First-principles data

MgIn2S4 (R-3m) | rev-vdW-DF2 | calculated minimum direct energy gap: 0.910 eV